Simulation summary

Within RPBE//rev-vdW-DF2, Si3H8* → SiH3SiHSiH3* + H* on Si/Ti-terminated Ti5Si3(0001) (remark: not checked against measurements; the program warned about an electronic state) is found to have a reaction energy (each species adsorbed separately) of -1.41 eV.